Computed values

At the r2SCAN level, a Si dangling bond (backed by two Ge and one Si) with added SH near the interface of HfO2/SiO2 on Si0.75Ge0.25(001) strained to Si (0.6 Å into the Si0.75Ge0.25 from interface 4, the lower (001) face of Si0.75Ge0.25 against SiO2) (remark: one site in one model; the site was built around H, so may be tight; a lower structure may be missing; not checked against measurements) shows a passivation reaction energy (negative if exothermic) exchanging atoms with orthorhombic S8 and H2 molecules (Fermi level at mid-gap of Si0.75Ge0.25) of -0.87 eV and a passivation reaction energy (negative if exothermic) from H2S, releasing 1/2 H2 (Fermi level at mid-gap of Si0.75Ge0.25) of -0.59 eV. At the HSE06 level, a vacant O site with SH introduced, located close to where amorphous SiO<sub>2</sub> meets amorphous InGaZnO<sub>4</sub> in model 2 (1.2 Å into the amorphous InGaZnO4 from interface 1) (remark: one site in one model; the defect moves or rebonds away from this site; a nearby site is lower; a lower structure may be missing; the passivant doesn't stay bonded at the defect; includes a wider rearrangement of the stack; not checked against measurements) shows a passivation reaction energy (negative if exothermic) exchanging atoms with orthorhombic S8 and H2 molecules (Fermi level at mid-gap of amorphous InGaZnO4) of -0.94 eV and a passivation reaction energy with H<sub>2</sub>S as source and 1/2 H<sub>2</sub> as by-product, E<sub>F</sub> at mid-gap of amorphous InGaZnO<sub>4</sub> (negative if exothermic) of -0.51 eV.